{"formula": "trigonal Ga₆As₅N", "sg": "P31m", "xc": "DFT-r2SCAN", "formation energy from the elements [eV atom⁻¹]": -0.39}
{"formula": "monoclinic lanthanum yttrium thallium sulfide (LaYTl₂S₄)", "sg": "P2/m", "xc": "MS1", "formation energy from the elements [eV atom⁻¹]": -1.59}
{"formula": "tetragonal La₄GeP", "sg": "P4/mmm", "xc": "SCAN", "remark": "doubtful: it includes the strain energy of another functional's geometry", "formation energy from the elements [eV atom⁻¹]": -0.87}
{"formula": "monoclinic Cd₂SSe", "sg": "Cm", "xc": "PET-OMat-S (machine-learned potential)", "formation energy from the elements [eV atom⁻¹]": -0.63}
{"formula": "monoclinic Ga₂Al₂B₂Sb₅P", "sg": "C2", "xc": "DFT-r2SCAN", "formation energy from the elements [eV atom⁻¹]": 0.07}
{"formula": "Ca2Au2AsP", "sg": "P3m1", "xc": "PET-MAD-S 1.6 (machine-learned potential)", "formation energy from the elements [eV atom⁻¹]": -0.98}
{"formula": "Zn3Sn3Sb5P", "sg": "Cm", "xc": "DFT-HSE06", "remark": "doubtful: it includes the strain energy of another functional's geometry", "formation energy from the elements [eV atom⁻¹]": -0.11}
{"formula": "MgZn2Hg2Te5", "sg": "Imm2", "xc": "DFT-PBEsol", "formation energy from the elements [eV atom⁻¹]": -0.37}
{"formula": "Li9BiSb2", "sg": "Immm", "xc": "DFT (LDA)", "formation energy from the elements [eV atom⁻¹]": -0.66}
{"formula": "rhombohedral aluminum indium oxide (AlIn₃O₆)", "sg": "R3", "xc": "DFT-PBEsol", "formation energy from the elements [eV atom⁻¹]": -1.95}
{"formula": "Ag3PdNi", "sg": "P2/m", "xc": "DFT (LDA)", "remark": "doubtful: it includes the strain energy of another functional's geometry", "formation energy from the elements [eV atom⁻¹]": 0.10}
{"formula": "Ge2Bi2S5", "sg": "P-3m1", "xc": "rVV10", "formation energy from the elements [eV atom⁻¹]": -0.44}
{"formula": "rhombohedral BiP₃S₂Te₄", "sg": "R3m", "xc": "r2SCAN+D3(BJ)-ATM", "formation energy from the elements [eV atom⁻¹]": 0.09}
{"formula": "rhombohedral silver ruthenium bromide (Ag₂RuBr₆)", "sg": "R-3", "xc": "r2SCAN+rVV10", "formation energy from the elements [eV atom⁻¹]": -0.61}
{"formula": "monoclinic Zr₄Se₃S₅", "sg": "Cm", "xc": "HSE06+D3(BJ)", "formation energy from the elements [eV atom⁻¹]": -1.73}
{"formula": "rhombohedral Y₂ZnNi₃ intermetallic", "sg": "R-3m", "xc": "MS1", "formation energy from the elements [eV atom⁻¹]": -0.35}
{"formula": "CaRh2Ge2", "sg": "I4/mmm", "xc": "DFT (LDA)", "formation energy from the elements [eV atom⁻¹]": -0.85}
{"formula": "rhombohedral cesium lithium scandium bromide (CsLi₂ScBr₆)", "sg": "R-3", "xc": "DFT-PBEsol", "formation energy from the elements [eV atom⁻¹]": -1.84}
{"formula": "tetragonal strontium magnesium oxide (SrMgO₂)", "sg": "P4/nmm", "xc": "DFT (LDA)", "remark": "doubtful: it includes the strain energy of another functional's geometry", "formation energy from the elements [eV atom⁻¹]": -2.94}
{"formula": "perovskite LiNiH₃", "xc": "RPA@r2SCAN", "formation energy from the elements [eV atom⁻¹]": -0.16}
{"formula": "tetragonal CsAgCl₂", "xc": "DFT-r2SCAN", "formation energy from the elements [eV atom⁻¹]": -1.46}
{"formula": "monoclinic scandium orthotantalate (ScTaO₄)", "sg": "C2/m", "xc": "DFT-HSE06", "formation energy from the elements [eV atom⁻¹]": -3.34}
{"formula": "rhombohedral Sc₂CS", "sg": "R-3m", "xc": "SevenNet-l3i5 (machine-learned potential)", "formation energy from the elements [eV atom⁻¹]": -1.33}
{"formula": "orthorhombic Ta₂FeCoPt₄ intermetallic", "sg": "Cmmm", "xc": "DFT-HSE06", "formation energy from the elements [eV atom⁻¹]": -0.75}